First-principles data

Compound; Space group; Case; Method; Remark; Result
trigonal TiWSeTe3; P3m1; -; DFT-LDA; -; DOS within ~0.2 eV of E_F 0.437 states/eV per atom
rhombohedral Ga4NP2Sb; R3m; -; HSE06 hybrid DFT; -; DOS within ~0.2 eV of E_F 0.090 states/eV per atom
tetragonal Sr2CuO4 (strontium copper oxide); I4/mmm; -; optB86b-vdW; -; DOS within ~0.2 eV of E_F 0.651 states/eV per atom
rhombohedral intermetallic Sr2ZnAl; R3m; -; DFT (PBEsol); -; "DOS within ~0.2 eV of E_F 0.979 states/eV per atom; average Fermi velocity 3.305 10⁵ m/s; G_H 10.36 GPa; isotropic Young's modulus in the Voigt–Reuss–Hill (VRH) scheme 26.51 GPa; elastic constant C11 49.78 GPa; elastic constant C12 6.74 GPa"
hexagonal intermetallic LaNiBi; P6_3/mmc; at the lattice parameters of LaNiSb; WC; -; "DOS within ~0.2 eV of E_F 0.533 states/eV per atom; maximum local spin moment 0.000 μ_B"
tetragonal YRh4P3 (yttrium rhodium phosphide); P4/mmm; -; HSE06 hybrid DFT; -; DOS within ~0.2 eV of E_F 0.299 states/eV per atom
Zr5Cd; P4/mmm; -; DFT-LDA; -; DOS within ~0.2 eV of E_F 1.173 states/eV per atom
tetragonal intermetallic AgNiZn2; P4/mmm; at the lattice parameters of RhNiZn2; DFT (PBEsol); -; "DOS within ~0.2 eV of E_F 0.406 states/eV per atom; average Fermi velocity 7.448 10⁵ m/s; maximum local spin moment 0.000 μ_B; ħω_p (directional average) 7.396 eV; Drude plasma frequency for light polarized in the basal plane 7.580 eV; free-carrier plasma energy in the c direction 7.013 eV"
tetragonal intermetallic Ba2Li; I4/mcm; at the lattice parameters of Ba2Zn; HSE06 hybrid DFT; -; DOS within ~0.2 eV of E_F 1.111 states/eV per atom
CaIrSn; P4/nmm; +3% biaxial strain in the (001) plane, other dimensions held; r²SCAN+SOC; -; "DOS within ~0.2 eV of E_F 0.563 states/eV per atom; E(ε) − E(0) 22.90 meV atom⁻¹; average in-plane stress (σ_xx + σ_yy)/2 (tensile > 0) 4.936 GPa"
tetragonal intermetallic Sc3RhNi2; P4/mmm; -; vdW-DF; -; DOS within ~0.2 eV of E_F 0.632 states/eV per atom
Pt4Ag; I4/m; -; r²SCAN+D3(BJ); -; DOS within ~0.2 eV of E_F 1.094 states/eV per atom
tetragonal SnNI; P4/nmm; at the lattice parameters of CeNI; rVV10; -; DOS within ~0.2 eV of E_F 0.870 states/eV per atom
hexagonal intermetallic Ti2NbCu3; P-6m2; -; r2SCAN meta-GGA; -; "DOS within ~0.2 eV of E_F 1.038 states/eV per atom; ħω_p (directional average) 4.568 eV; Drude plasma frequency for light polarized in the basal plane 4.456 eV; free-carrier plasma energy in the c direction 4.785 eV; orientation-averaged ρλ product 8.489 10⁻¹⁶ Ω m²; in-plane ρλ product 8.477 10⁻¹⁶ Ω m²"
Ti6CuTe2; P-62m; -; SCAN; doubtful: the average over energy may be far from the value at the Fermi level itself, and can even change the other way; DOS within ~0.2 eV of E_F 0.570 states/eV per atom
Sr2Ni2Ru2Si3Ge; C2; +0.75% biaxial strain in the (001) plane; DFT (PBEsol); -; "DOS within ~0.2 eV of E_F 0.398 states/eV per atom; E(ε) − E(0) 1.223 meV atom⁻¹; average in-plane stress (σ_xx + σ_yy)/2 (tensile > 0) 1.471 GPa"
rhombohedral intermetallic Pb5Sn3; R3m; -; DFT (PBEsol); -; "DOS within ~0.2 eV of E_F 0.208 states/eV per atom; G_H 13.73 GPa; isotropic Young's modulus in the Voigt–Reuss–Hill (VRH) scheme 36.21 GPa; elastic constant C11 55.22 GPa; elastic constant C12 24.29 GPa; elastic constant C13 20.25 GPa"
Mn2OsSi; Pmmm; -1.2% biaxial strain in the (100) plane; DFT (PBEsol); doubtful; "DOS within ~0.2 eV of E_F 0.625 states/eV per atom; average Fermi velocity 2.384 10⁵ m/s; spin polarisation near the Fermi level 76.48 %; maximum local spin moment 2.609 μ_B; E(ε) − E(0) 4.411 meV atom⁻¹; average in-plane stress (σ_xx + σ_yy)/2 (tensile > 0) -4.656 GPa"
tetragonal intermetallic NiCu2Al; P4/mmm; -; LAK; -; "DOS within ~0.2 eV of E_F 0.446 states/eV per atom; average Fermi velocity 5.706 10⁵ m/s"
Hf4RhZn; P4/mmm; +1% biaxial strain in the (001) plane; optB88-vdW; -; DOS within ~0.2 eV of E_F 0.608 states/eV per atom
MgCu4Sn; F-43m; +2% biaxial strain in the (001) plane, other dimensions held; HSE06 hybrid DFT; -; "DOS within ~0.2 eV of E_F 0.131 states/eV per atom; E(ε) − E(0) 7.785 meV atom⁻¹; average in-plane stress (σ_xx + σ_yy)/2 (tensile > 0) 4.014 GPa"
cubic Laves phase MgZn2; -; -; DFT-LDA; -; DOS within ~0.2 eV of E_F 0.238 states/eV per atom
trigonal La2C (lanthanum carbide); P-3m1; -; HSE06 hybrid DFT; -; "DOS within ~0.2 eV of E_F 0.543 states/eV per atom; average Fermi velocity 4.134 10⁵ m/s"
tetragonal intermetallic Mo4WRu; P4/mmm; -; optB88-vdW; -; DOS within ~0.2 eV of E_F 1.030 states/eV per atom